Calculations on the (N_O–Zr_Si) defect complex in quartz (silica) (P3_221) (in its lowest form at each charge) with HSE06 hybrid DFT (remark: the pair may not be bound; depends on the cell's size; energies and stresses disagree on it; not checked against measurements) yield a linear pressure coefficient of ε(+1/0) − E_VBM of 123 meV/GPa and a shift per unit pressure of the (+1/0) trap depth measured from the conduction band edge, E_C − E_T of -18 meV/GPa.